Calculations on MgLi2S2 [P-3m1, No. 164] with hybrid DFT (HSE06) yield a magnetic moment of 0.00 μB/atom.
With hybrid DFT (HSE06), we obtain for MoLa2O6 [I41/acd, No. 142] a magnetic moment of 0.00 μB/atom.
With HSE06+D3, we obtain for CdBrCl [R3m] a magnetic moment of 0.00 μB/atom.
Calculations on IrMn7O16 [Cmmm, No. 65] with r2SCAN+U (remark: the magnetic order is undecided) yield a magnetic moment of 0.58 μB/atom.
With r2SCAN+rVV10, we obtain for Mo2NbHg2KTe3Se3 [Cm, No. 8] a magnetic moment of 0.00 μB/atom.
With r2SCAN+rVV10, we obtain for Zr2HfThTeS11 [Pm, No. 6] a magnetic moment of 0.00 μB/atom.
With r2SCAN+rVV10, we obtain for InTeSe [P21/c, No. 14] a magnetic moment of 0.00 μB/atom.
Calculations on MgRbCsGeTe4 [I-4, No. 82] with r2SCAN+rVV10 yield a magnetic moment of 0.00 μB/atom.
Calculations on AlLiGe2As4 [I-4, No. 82] with r2SCAN+rVV10 yield a magnetic moment of 0.00 μB/atom.
Calculations on Rb2SnTe4 [Pnma] with DFT (r2SCAN) yield a magnetic moment of 0.00 μB/atom.
Calculations on RhNb12Ge3 [Fm-3, No. 202] with DFT (r2SCAN) yield a magnetic moment of 0.00 μB/atom.
Calculations on SnRaSeS2 [Pnma, No. 62] with HSE06+D3 yield a magnetic moment of 0.00 μB/atom.
Calculations on Pb2In2As [P-4m2, No. 115] with r2SCAN+rVV10 yield a magnetic moment of 0.00 μB/atom.
Calculations on Ga2Be5N2S5 [R3m, No. 160] with DFT (r2SCAN) yield a magnetic moment of 0.00 μB/atom.
Calculations on In5LaI8 [I-4, No. 82] with r2SCAN+rVV10 yield a magnetic moment of 0.00 μB/atom.
With DFT (r2SCAN), we obtain for LaAgOTe [R-3m] a magnetic moment of 0.00 μB/atom.
Calculations on Ca2BN2 [R-3m, No. 166] with DFT (r2SCAN) yield a magnetic moment of 0.00 μB/atom.
With r2SCAN+rVV10, we obtain for ordered Mg0.25Cd0.75Se [P-43m, No. 215] a magnetic moment of 0.00 μB/atom.
Calculations on baddeleyite-type hafnium(IV) oxide with PBE0 yield a magnetic moment of 0.00 μB/atom.
With hybrid DFT (HSE06), we obtain for Ca3Li2O4 [R-3m, No. 166] a magnetic moment of 0.00 μB/atom.
With DFT (r2SCAN), we obtain for ordered SiTe0.5S1.5 [C2, No. 5] a magnetic moment of 0.00 μB/atom.
Calculations on PtFe2CuO4 [R-3m, No. 166] with r2SCAN+U yield a magnetic moment of 0.00 μB/atom.
With DFT (r2SCAN), we obtain for Hf4Cr3Ag2Si3O24 [Pnc2, No. 30] a magnetic moment of 0.00 μB/atom.
With DFT (r2SCAN), we obtain for RhSm3O7 [Cmcm, No. 63] (remark: 4f moments left out; the magnetic order is undecided) a magnetic moment of 0.18 μB/atom.
With r2SCAN+rVV10, we obtain for Ag2TaNbO6 [R3] a magnetic moment of 0.00 μB/atom.
With r2SCAN+rVV10, we obtain for Ga11Cd3Ag3Te20 [P1, No. 1] a magnetic moment of 0.00 μB/atom.
With DFT (r2SCAN), we obtain for NaCuIn2Te4 [I-42m] a magnetic moment of 0.00 μB/atom.
Calculations on V2TiC3 [P-3m1, No. 164] with DFT (r2SCAN) yield a magnetic moment of 0.00 μB/atom.
With DFT (r2SCAN), we obtain for Al5La3O12 garnet a magnetic moment of 0.00 μB/atom.
Calculations on Cu3K2S2Cl [R-3m, No. 166] with r2SCAN+rVV10 yield a magnetic moment of 0.00 μB/atom.
With hybrid DFT (HSE06), we obtain for TiGe7O16 [P-4] a magnetic moment of 0.00 μB/atom.
Calculations on GaCrF6 [R-3] with r2SCAN+U yield a magnetic moment of 0.38 μB/atom.